| Crystal | Space group | Theory | Atomic volume [Å^3/atom] |
|---|---|---|---|
| VFe2P | No. 139 | r2SCAN meta-GGA | 11 |